Calculated properties

HSE06 gives Ta₂NbWCo₂ [Fmm2] an average DOS within approximately ±0.4 eV of the Fermi level of 0.618 states/eV per atom.